Computed values

r²SCAN predicts that the (100) surface of La3Pd [Pnma] (7.2 Å film) has a surface formation energy of 0.9 J/m².
HISS predicts that ZrCd [#129] has a N(E) within ~0.2 eV of E$_F$ of 0.585 states/eV per atom and a mean Fermi velocity ⟨v$_F$⟩ of 4.699 10⁵ m/s.
optPBE-vdW gives a copper-for-gold substitution ($\mathrm{Cu_{Au}}$) in Au$_2$In [#139] (1 in 18) a N(E) within ~0.4 eV of E$_F$ of 0.327 states/eV per atom.
PBEsol predicts that a lithium-for-platinum substitution ($\mathrm{Li_{Pt}}$) in Pt$_2$CuAl [#123] (1 in 16) has an energy of substitution of 0.6 eV.